Simulation summary

| formula | symmetry | theory | theoretical energy gap, corrected for any spin-orbit coupling, minus the depth of the self-trapped electron state below the CBM [eV] |
|---|---|---|---|
| double perovskite Ba2ZnMoO6 | - | derived from HSE06, and from the study of self-trapping (r²SCAN, with the carrier's self-interaction removed), with any spin-orbit correction | 2.44 |
| LiSbO3 (lithium metaantimonate) | R-3, No. 148 | derived from HSE06, and from the study of self-trapping (r²SCAN, with the carrier's self-interaction removed), with any spin-orbit correction | 3.23 |
| O7 Sc2 Ti2 | C2/m, No. 12 | derived from HSE06, and from the study of self-trapping (r²SCAN, with the carrier's self-interaction removed), with any spin-orbit correction | 4.12 |
| SrTeO4 | Pbcn | derived from HSE06, and from the study of self-trapping (r²SCAN, with the carrier's self-interaction removed), with any spin-orbit correction | 2.06 |
| ilmenite-type LiTaO3 | R-3 | derived from HSE06, and from the study of self-trapping (r²SCAN, with the carrier's self-interaction removed), with any spin-orbit correction | 3.82 |